crystal, symmetry, system, method, calculated largest eigenvalue gap in the neighborhood of the Fermi level [eV], calculated E_LUMO − E_HOMO [eV], net μ_spin per cell [μ_B], largest single-site spin moment (m_max) [μ_B]
GaB2Al3N6, P31m, "Hg substituting for B, 25% Hg", HSEsol, 2.780, 0.000, 1, 0.215